DFT results

Compound & Space group & Method & Result \\
\hline
LaAuZnGa2 & No. 119 & r2SCAN & density of states within about 0.2 eV of the Fermi energy 0.351 states/eV per atom \\
Cs2GeCl2Br2 & No. 139 & mBEEF & average volume per atom 37.6 Å³/atom \\